DFT-r2SCAN run on alpha-quartz SiO2 (space group P3221) finished: energy relative to the C2221 structure = -8.56 meV/atom